Calculated properties

crystal; system; method; remark; integrated IR absorption intensity per cell, polarised along the surface normal [km/mol]
(101)-oriented alpha-cristobalite SiO2 with 4.9 Q3 Si-OH surface sites per nm²; band of the bend of OH bonded to Si (one mode per cell) at the reacting site after the step O-H* + GaMe3 → O-GaMe2* + CH4, 1.6 nm² cell; GGA-PBEsol; "not checked against measurements; the product may have lower forms"; 38
Si(001)-(2×1) surface terminated with hydrogen except at the reaction site; "band of the bend of SiH bonded to Cl and two Si (mixed with the wag of SiH2 bonded to two Si; the lower in wavenumber of 2 such; one mode per cell) at the reacting site before the step Cl* + H* → HCl(g) (with both atoms from the first of two neighbouring top atoms that aren't dimerised (SiH-Cl and SiH-H); each site atom also has an outer H), 2.4 nm² cell"; r2SCAN+rVV10; "not checked against measurements; this method's intensities are noisy on Si and Ge, and weak ones by twofold or more"; 0.0
β-Si3N4(0001) with 6.0 NH2 and 6.0 NH per nm²; "band of the scissor of NH2 bonded to N (mixed with the wag of NH2 bonded to N; one mode per cell) at the reacting site after the step N-MoF5* + N2H4 → N-MoF4(NHNH2)* + HF (earlier: MoF6 binds at N-H and loses F as HF; one surface proton had also moved), 1.5 nm² cell"; GGA-PBEsol; "not checked against measurements; the product may have lower forms"; 16